Calculated properties

compound; space group; case; method; result
zirconium molybdenum carbide ZrMo2C; Cmmm, #65; -; DFT (r2SCAN); "electronic DOS in a window of about ±0.2 eV centered on the Fermi energy 0.747 states/eV per atom; average v_F 3.391 10⁵ m/s; Drude ħω_p (rms average over x, y and z) 4.584 eV; bulk resistivity × MFP, directional mean 10.10 10⁻¹⁶ Ω m²"
Ba-Au-Ga compound BaAu2Ga2; I4/mmm, #139; uniaxially strained by +2.25% along [001], zero transverse strain; mBEEF; "electronic DOS in a window of about ±0.2 eV centered on the Fermi energy 0.510 states/eV per atom; strain energy 3.288 meV atom⁻¹; stress along the uniaxial loading direction (positive for tension) 1.582 GPa"
CaZnAl; C2/m; -; GAM; electronic DOS in a window of about ±0.2 eV centered on the Fermi energy 0.474 states/eV per atom
Hf2V2N3; Imm2; -; OFR2; electronic DOS in a window of about ±0.2 eV centered on the Fermi energy 0.562 states/eV per atom
strontium calcium indium nitride Sr2CaInN3; P4/mmm, #123; -; DFT-PBEsol; electronic DOS in a window of about ±0.2 eV centered on the Fermi energy 0.255 states/eV per atom
V-Ni-Sn compound VNi6Sn; P4/mmm, #123; -; DFT (LDA); electronic DOS in a window of about ±0.2 eV centered on the Fermi energy 0.727 states/eV per atom
MgZrCuAg; F-43m; -; mBEEF; "electronic DOS in a window of about ±0.2 eV centered on the Fermi energy 0.467 states/eV per atom; average v_F 4.999 10⁵ m/s"
Ti-Cr compound Ti2Cr; Cmcm, #63; -1.5% biaxial strain in (001), no Poisson relaxation; hybrid DFT (HSE06); "electronic DOS in a window of about ±0.2 eV centered on the Fermi energy 0.834 states/eV per atom; strain energy 7.200 meV atom⁻¹; average in-plane stress (tensile positive) -5.278 GPa"